Calculated properties

At the HSE06 hybrid DFT level, the Si–N complex (Si_Zr–N_O) in monoclinic ZrO2 (P21/c, no. 14) (charge 0, spin 1/2, on the O site with 4 Zr at a mean 2.21 Å, about C1 symmetry, nucleus: Zr with 6 O at 2.00 to 2.27 Å and 1 N at 2.86 Å, 2.86 Å from the atom with the most spin) (remark: this charge is never the stable one; the isotropic part lacks core polarization) shows an axial hyperfine parameter b of ⁹¹Zr (defined by A∥ = a + 2b) of -1.37 MHz.